First-principles data

When SnSe2 (P-3m1) is measured, the electron affinity is 5.18 eV (n-type). HSE06+D3 predicts that an atomically thin sheet of SnSe$_2$ in R-3m (1-layer-thick film) has a CBM depth below vacuum of 5.01 eV. r2SCAN meta-GGA gives the (010) surface of Sc2CoSiGe in C2/m (3.9 Å film) a vacuum work function of 3.92 eV. DFT (PBEsol) predicts that Ag$_7$Au$_4$Sb in C2/m has a ΔE$_f$ of -0.03 eV/atom. HSE12s gives PtRu$_4$ in P6$_3$/mmc a near-Fermi-level density of states (DOS, window half-width ≈ 0.4 eV) of 0.752 states/eV per atom. HSE06 hybrid DFT predicts that Pd$_6$Ti$_2$HfZr$_3$ in Cmmm has a ΔE$_f$ of -0.66 eV/atom. r2SCAN meta-GGA gives Cu4Zn2SiGeS8 in C2 a hole effective mass (harmonic mean over directions) of 0.638 m_0. MACE-MPA-0 (machine-learned potential) predicts that Sn$_2$AgYS$_4$ in P2/m has an incompressibility of 61 GPa. r2SCAN meta-GGA gives the (11-20) AgAu$_2$RhSc$_4$ surface in R-3m (4.7 Å thick) a vacuum work function of 3.46 eV. WC gives the (100) SnInRh$_2$ surface in I4/mmm (8.7 Å thick) a near-Fermi-level density of states (DOS, window half-width ≈ 0.2 eV) of 0.580 states/eV per atom. HSE06 hybrid DFT predicts that Zn substituting for Au in AuInSn in P63mc (1 in 8) has a substitution energy E$_{sub}$ of 0.57 eV. r2SCAN meta-GGA gives Ba3Zr2PbO9 in P-3m1 a lattice constant a of 5.980 angstrom and a lattice parameter c of 7.326 angstrom. HSE06 hybrid DFT predicts that the neutral point defect V$_{\mathrm{Ni}}$ (next to 3 Co, 4 Fe, 3 Ni and 2 Pt) in Ni$_4$Pt$_3$Co$_2$Fe$_3$ in Pm (24-atom simulation cell, with respect to the elemental phases) (remark: doubtful: it includes the strain energy of another functional's geometry) has a defect formation enthalpy ΔH$_f$ of 1.98 eV. r2SCAN meta-GGA predicts that monoclinic WP$_2$ has a near-Fermi-level density of states (DOS, window half-width ≈ 0.4 eV) of 0.295 states/eV per atom. r2SCAN meta-GGA gives the point defect P$_{\mathrm{Se}}$ (site 3 of 4) in Mo$_3$TiSe$_8$ in Pmm2 (1 of 16 replaced) (remark: doubtful: it includes the strain energy of another functional's geometry) a substitution energy E$_{sub}$ of 1.33 eV. HSE06 hybrid DFT gives Sn7GeTe8 in Cm a computed energy gap of 0.33 eV. DFT (PBEsol) gives the (11-20) CuNi$_2$Ru surface in P-6m2 (5.1 Å thick) a net magnetization of 0.26 Bohr magnetons per atom. r2SCAN meta-GGA gives the point defect Ti$_{\mathrm{Hf}}$ (next to 2 S and 4 Se) in a sheet of Zr$_3$Hf$_2$S$_7$Se$_3$ (1 of 4 replaced) a substitution energy E$_{sub}$ of 0.94 eV. r2SCAN meta-GGA predicts that Sb$_2$TeSeBr$_2$ in Pm (remark: doubtful: it includes the strain energy of another functional's geometry) has a formation energy referenced to the P3m1 phases of SbTeBr and SbSeBr of 2.778 meV atom⁻¹. optB88-vdW gives the (100) AlInS$_2$ surface in C2 (20.0 Å thick) (remark: doubtful: it includes the strain energy of another functional's geometry) a specific surface energy of 0.24 J/m^2. HSEsol predicts that the (110) PtMo surface in Pmma (8.1 Å thick) has a vacuum work function of 4.57 eV. r2SCAN meta-GGA gives Ta substituting for W (site 1 of 2) in Mg3WO6 in R-3 (1 in 4) a substitution energy E$_{sub}$ of 0.11 eV. r²SCAN+D3(BJ)-ATM+SOC gives the point defect Zr$_{\mathrm{Hf}}$ in HfLaBa$_2$O$_6$ in C2/m (1 of 4 replaced) a near-Fermi-level density of states (DOS, window half-width ≈ 0.4 eV) of 0.843 states/eV per atom. r²SCAN+D3(BJ)-ATM+SOC gives the point defect N$_{\mathrm{S}}$ (site 2 of 7) in Nb$_2$Hf$_2$S$_7$Te in Cm (1 of 14 replaced) (remark: doubtful: it includes the strain energy of another functional's geometry) a substitution energy E$_{sub}$ of 0.65 eV. DFT (PBEsol) gives the (010) NiPdCo$_4$ surface in Amm2 (7.6 Å thick) a near-Fermi-level density of states (DOS, window half-width ≈ 0.2 eV) of 1.111 states/eV per atom, a spin polarization near E$_F$ of -74.73 % and a maximum site-projected spin moment of 1.999 μ_B. HSE06 hybrid DFT predicts that the point defect Bi$_{\mathrm{Sb}}$ in Li$_2$CsSb in Pmmn (1 of 8 replaced) has a lattice constant a of 4.811 angstrom, a b of 7.549 angstrom, a lattice parameter c of 7.051 angstrom, an average of the 6 shortest interatomic distances from the doping site of 2.857 angstrom and a change in average atomic volume of 0.665 %. mTASK predicts that the neutral point defect V$_{\mathrm{Ca}}$ (site 1 of 2) in Pd$_2$Ca$_3$As$_4$ in C2/m (supercell of 36 atoms) (remark: doubtful) has a near-Fermi-level density of states (DOS, window half-width ≈ 0.4 eV) of 0.345 states/eV per atom. DFT (PBEsol) predicts that the (001) MgCaBa$_3$ surface in Cmcm (9.3 Å thick) has a vacuum work function of 2.56 eV. DFT-LDA gives the (100) Ni$_5$ZrB$_2$ surface in Immm (8.4 Å thick) a vacuum work function of 4.66 eV. HSE06 hybrid DFT predicts that the (11-20) surface of ZrNb3C3 in R3m (7.9 Å film) has a near-Fermi-level density of states (DOS, window half-width ≈ 0.2 eV) of 0.483 states/eV per atom. rMS-RPBEl gives Sn$_3$Ni$_3$CaBa$_2$Ge$_6$ in Fmm2 a near-Fermi-level density of states (DOS, window half-width ≈ 0.4 eV) of 0.399 states/eV per atom. Measurements on undoped Al2Te3 (phase not stated) find a band gap of 2.5 eV. DFT-LDA gives the neutral point defect V$_{\mathrm{Te}}$ (2-fold site) in Al$_2$Te$_3$ in I4$_1$md (supercell of 40 atoms) a computed largest E$_g$ near the Fermi energy of 1.246 eV and a computed gap between the highest occupied and lowest unoccupied levels of 1.246 eV. mBEEF gives the point defect S$_{\mathrm{N}}$ in PdV$_3$N in R-3m (1 of 7 replaced) (remark: doubtful: it includes the strain energy of another functional's geometry) a substitution energy E$_{sub}$ of 3.37 eV.